Compound	Case	Functional	Remark	Result
chlorine substituting for oxygen in amorphous indium gallium zinc oxide (In:Ga:Zn = 1:4:1)	at an O site originally bonded to Ga at 1.90 Å, Ga at 1.90 Å, Ga at 1.92 Å	HSE06	a learned potential made the glass; not checked against measurements; one site in one model; may include the glass's own relaxation; includes a lasting rearrangement of the glass	(+1/−1) level's depth below the conduction band minimum -0.23 eV
interstitial H in amorphous In-Zn oxide (In:Zn = 1:2)	156-atom sample no. 1	r2SCAN	a learned potential made the glass; not checked against measurements; the RPA puts such levels lower in energy	(+1/-1) transition level below the conduction band minimum (most stable site for each charge state, hydride only for charge -1) -1.22 eV
an interstitial O2 molecule in amorphous In-Ga-Zn oxide (In:Ga:Zn = 3:1:1)	at a site beside a void where it rests at charge 0 as a triplet O2 molecule, with O bonded to no metal, and O bonded to no metal	HSE06	a learned potential made the glass; not checked against measurements, and a related check on crystals missed; one site in one model	(0/−2) level's depth below the conduction band minimum 0.39 eV; (0/−1) level's depth below the conduction band minimum 0.68 eV; (−1/−2) level's depth below the conduction band minimum 0.11 eV
oxygen interstitial in low-density a-InGaZnO4 with a density of 4.75 g cm⁻³	at a site where it rests at charge 0 as a peroxide ion, with O bonded to Ga at 1.86 Å, and O bonded to Zn at 1.97 Å, In at 2.14 Å	HISS	a learned potential made the glass; not checked against measurements, and a related check on crystals missed; one site in one model	(0/−2) level's depth below the conduction band minimum 1.23 eV; (0/−2) level relative to the valence band maximum 2.17 eV
chlorine substituting for oxygen in amorphous indium gallium zinc oxide (In:Ga:Zn = 1:2:1)	mean over sites	HISS	a learned potential made the glass; not checked against measurements; some of its traps are shallow in r2SCAN, and may ionise in a larger cell	(+1/−1) level's depth below the conduction band minimum -0.45 eV
amorphous indium gallium zinc oxide (In:Ga:Zn = 2:1:3 in atomic ratio) with interstitial oxygen	at a site where it rests at charge 0 as a peroxide ion, with O bonded to In at 2.09 Å, In at 2.19 Å, and O bonded to In at 2.20 Å, Zn at 2.24 Å	r2SCAN	a learned potential made the glass; not checked against measurements, and a related check on crystals missed; a single hole may be bound too weakly; one site in one model	(0/−1) level's depth below the conduction band minimum 0.81 eV; (−1/−2) level's depth below the conduction band minimum 0.82 eV; (0/−1) level relative to the valence band maximum 0.30 eV; (−1/−2) level relative to the valence band maximum 0.29 eV
amorphous indium gallium oxide (In:Ga = 2:1) with self-trapped holes forming a peroxide defect of charge +2	on atoms within a few Å of an O site at the top of the valence band, originally bonded to Ga at 1.88 Å, In at 2.09 Å, In at 2.55 Å	r2SCAN	a learned potential made the glass; not checked against measurements, and a related check on crystals missed; one site in one model	(+2/0) level's depth below the conduction band minimum 1.04 eV; (+2/0) level relative to the valence band maximum 0.32 eV
an interstitial O2 molecule in amorphous In-Ga oxide (In:Ga = 3:1)	at a site beside a void where it rests at charge 0 as a triplet O2 molecule, with O bonded to no metal, and O bonded to no metal	HSE06	a learned potential made the glass; not checked against measurements, and a related check on crystals missed; one site in one model	(0/−2) level's depth below the conduction band minimum 0.28 eV; (0/−1) level's depth below the conduction band minimum 0.14 eV; (−1/−2) level's depth below the conduction band minimum 0.41 eV
H interstitial in amorphous Ga-Zn-O (Ga:Zn = 5:1)	174-atom sample no. 4	DD-PBE0	a learned potential made the glass; not checked against measurements	(+1/-1) transition level below the conduction band minimum (most stable site for each charge state, hydride only for charge -1) 0.16 eV; Ec − E(+1/-1), lowest-energy site for each charge state 0.16 eV
nitrogen substituting for oxygen in amorphous indium gallium zinc oxide (In:Ga:Zn = 10:1:1)	at an O site originally bonded to Zn at 1.97 Å, In at 2.13 Å, Ga at 2.15 Å, In at 2.21 Å	DD-PBE0	a learned potential made the glass; not checked against measurements, and a related check on crystals missed; one site in one model	(+1/−1) level's depth below the conduction band minimum 0.56 eV; (+1/−1) level relative to the valence band maximum 2.24 eV
amorphous In-Ga-O (In:Ga = 1:1) containing one interstitial O2 molecule	mean over sites beside voids	HISS	a learned potential made the glass; not checked against measurements, and a related check on crystals missed	(0/−2) level's depth below the conduction band minimum 1.02 eV; (0/−1) level's depth below the conduction band minimum 1.16 eV; (−1/−2) level's depth below the conduction band minimum 0.85 eV
self-trapped holes (a peroxide at charge +2) in amorphous In-Ga-Zn oxide (In:Ga:Zn = 3:2:1)	on atoms within a few Å of an O site at the top of the valence band, originally bonded to Zn at 1.89 Å, Zn at 1.95 Å, In at 2.00 Å	r2SCAN	a learned potential made the glass; not checked against measurements, and a related check on crystals missed; one site in one model; the holes would rather be in the valence band	(+2/0) level's depth below the conduction band minimum 1.47 eV; (+2/0) level relative to the valence band maximum -0.05 eV
vacant O site in amorphous In–Ga oxide (In:Ga = 1:5)	180-atom sample no. 7	DD-PBE0	a learned potential made the glass; not checked against measurements	Ec − E(+2/0), lowest-energy site for each charge state 0.47 eV
peroxide defect formed by hole self-trapping (charge state +2) in amorphous In-Ga-Zn-O (In:Ga:Zn = 4:1:1)	on atoms within a few Å of an O site at the top of the valence band, originally bonded to Zn at 1.92 Å, Zn at 1.92 Å, In at 2.04 Å	r2SCAN	a learned potential made the glass; not checked against measurements, and a related check on crystals missed; one site in one model	(+2/0) level's depth below the conduction band minimum 1.18 eV; (+2/0) level relative to the valence band maximum 0.16 eV
nitrogen substituting for oxygen in amorphous indium gallium zinc oxide (In:Ga:Zn = 2:3:1)	at an O site originally bonded to Ga at 1.84 Å, Ga at 1.85 Å, In at 2.16 Å	HSE06 (relaxed in HSE06)	a learned potential made the glass; not checked against measurements, and a related check on crystals missed; the RPA puts such levels lower in energy; one site in one model	(+1/−1) level's depth below the conduction band minimum 1.41 eV
self-trapped holes (a peroxide at charge +2) in amorphous Ga-Zn oxide (Ga:Zn = 1:5)	on atoms within a few Å of an O site at the top of the valence band, originally bonded to Zn at 1.93 Å, Zn at 2.01 Å, Zn at 2.04 Å, Zn at 2.08 Å	DD-PBE0	a learned potential made the glass; not checked against measurements, and a related check on crystals missed; one site in one model	(+2/0) level's depth below the conduction band minimum 2.45 eV; (+2/0) level relative to the valence band maximum 1.15 eV